First-principles data

[TASK on r2SCAN+rVV10 geometries] a shorted capacitor of polar (Pca21) Hf0.5Zr0.5O2 (001) between Ti-ended TiN(111) electrodes, 8 cation planes thick, ordered alloy, rock-salt TiN strained to fit the film, abrupt single-domain model, polarization counted from cubic fluorite, with Hf in place of all the outermost cations at its top interface, polarized toward the top interface (remark: the same calculation in HSE06 missed its lab check): Φn (P pointing away from the interface) = 1.15 eV, electron Schottky barrier height with polarization pointing toward the interface = 1.19 eV, hole injection barrier at the electrode from which the polarization points away = 4.21 eV, p-type Schottky barrier with polarisation pointing towards the interface = 4.17 eV